regular Ge-Ge bond with added NH near the interface of nitrided GeO2 on Ge(001), 1.1 Å from interface 2 on the Ge side | DFT-r2SCAN (remark: one site in one model; one charge is only metastable; a lower structure may be missing; a nearby site is lower; a lower state of another sort isn't counted; its rebonding leaves an atom further out short of a bond; the same calculation in HSE06 missed its lab check) | energy of the +2/+1 charge transition level above the valence-band maximum of germanium: -0.01 eV
Sc-site Ta at the [001] symmetric tilt Σ5 (310) boundary in the L1₂ intermetallic Al$_{3}$Sc, solute at the Sc site with the most free volume, 1 atom per 1.06 nm² | DFT-r2SCAN (remark: not checked against measurements) | impurity segregation energy with respect to a substitutional lattice site in bulk Al$_{3}$Sc (negative if bound): 0.50 eV
product complex for the gas-phase silylation reaction Al(CH$_{3}$)$_{3}$ + Si$_{2}$Cl$_{6}$ → Al(SiCl$_{3}$)(CH$_{3}$)$_{2}$ + SiCl$_{3}$CH$_{3}$, singlet spin state | ωB97X-D3(BJ) | entropy with respect to the infinitely separated reactants (298 K, 1 bar): -164.1 J/(mol K) | Al–Cl distance for the extra bond between the two reactants: 2.56 Å | Al-Cl Mayer bond order (extra bond between the reactants): 0.32 | total Hirshfeld charge of the reactant 1 fragment: -0.01 e
amorphous GaF3, reaction Ga(HCOO)* + F* + HCOOH(g) → Ga(HCOO)2* + HF(g) at a top Ga atom (originally bonded to 5 F), 1.39 nm² cell | ωB97M-V//r²SCAN+rVV10 (remark: not checked against measurements; one site of one small amorphous model) | reaction energy of ligand uptake: -0.28 eV
Ru(0001), with a full layer of H in fcc hollows, surface Ru atom (bonded to 3 H and 9 Ru, and to C of the adsorbate; 0.2 Å above the adsorbate-free surface's top heavy atom) beside intact adsorbed CH3, coverage 0.99 per nm² | PBEsol ΔSCF on r²SCAN+rVV10 geometries (remark: at best metastable, as a reacted form is lower) | E$_{B}$(Ru 3d5/2) (E$_{F}$ = 0, calibrated to one experimental line): 279.87 eV | E$_{B}$(Ru 3d5/2) − E$_{B}$(substrate Ru 3d5/2): -0.12 eV
Si₂Ge-back-bonded Ge dangling bond near the interface of SiO$_{2}$ with strain-free Si$_{0.5}$Ge$_{0.5}$(001), 1.4 Å into the Si0.5Ge0.5 from interface 1, total charge 0, reaction: Ge-F + H2O → Ge-OH + HF | r²SCAN+rVV10 (remark: one path at one site in one model; not checked against measurements) | forward energy barrier: 0.99 eV | reverse barrier: 0.79 eV | reaction energy, ΔE: 0.20 eV
gaseous GeHCl2, name: dichlorogermyl radical | binary-encounter-Bethe (BEB) theory on G0W0 levels//ωB97X-D3(BJ) (remark: not checked against measurements) | electron-impact total ionization cross section (TICS) at 70 eV: 10.8 Å² | electron-impact total ionization cross section (TICS) at 100 eV: 10.1 Å² | electron-impact total ionization cross section (TICS) at 200 eV: 7.60 Å² | electron-impact total ionization cross section (TICS) at 500 eV: 4.27 Å² | electron-impact total ionization cross section (TICS) at 1000 eV: 2.54 Å²
β polymorph of Si$_{3}$N$_{4}$ with 6.0 OH and 6.0 NH per nm² on its (0001) facet, one impact of a neutral 50 eV Ar atom, incident along the normal, on a line that passes 1.51 Å from H 1.1 Å above the top and 0.44 Å from H 0.5 Å above the top, slab at 0 K | r²SCAN molecular dynamics (remark: not checked against measurements; one trajectory, not a mean) | KE of reflected Ar: 6.02 eV | E$_{out}$/E$_{in}$ for reflected Ar: 12.0 % | angle between the outgoing direction of the reflected Ar and the surface normal: 10 deg | angular deflection of the scattered argon from its initial direction: 170 deg